Calculated properties

- MnCo2InN in No. 10, Bi on the In site, 1 out of 6: PBEsol+DMFT (remark: not the ground state) max. long-lived d moment (PM state) 3.026 μB, largest instantaneous d-shell magnetic moment 3.293 μB
- K2AgVCl6 (10-10) in No. 164, 11.9 Å thick film: PBEsol+DMFT max. long-lived d moment (PM state) 2.029 μB, largest instantaneous d-shell magnetic moment 2.244 μB
- BaNiGa2 in P21/m: PBEsol+DMFT max. long-lived d moment (PM state) 0.054 μB, largest instantaneous d-shell magnetic moment 0.965 μB, QP mass enhancement 1.105
- Co6NiPd in No. 25: PBEsol+DMFT max. long-lived d moment (PM state) 0.897 μB, largest instantaneous d-shell magnetic moment 1.651 μB, QP mass enhancement 2.287
- TiCoAl2 (11-20) in No. 166, 6.9 Å thick film: PBEsol+DMFT max. long-lived d moment (PM state) 0.833 μB, largest instantaneous d-shell magnetic moment 1.826 μB, QP mass enhancement 1.907
- KMnF3 in P21/m, (100) surface, 8.8 Å film: PBEsol+DMFT (remark: not the ground state) max. long-lived d moment (PM state) 4.914 μB, largest instantaneous d-shell magnetic moment 4.922 μB
- KVS2O8 in No. 148: PBEsol+DMFT max. long-lived d moment (PM state) 1.965 μB, largest instantaneous d-shell magnetic moment 2.148 μB
- Heusler HfCo2Ga: PBEsol+DMFT max. long-lived d moment (PM state) 0.396 μB, largest instantaneous d-shell magnetic moment 1.435 μB